First-principles data

PbPtO₄ [P2/m, no. 10] was studied in GGA-PBEsol, where its N(E) within ~0.2 eV of E_F equals 0.053 states/eV per atom, its G_Hill equals 60.13 GPa, its E_Hill equals 158.3 GPa, its VRH Poisson's ratio equals 0.316, its longitudinal wave velocity of the polycrystalline aggregate equals 4.617 km s⁻¹ and its v_t (polycrystal) equals 2.394 km s⁻¹.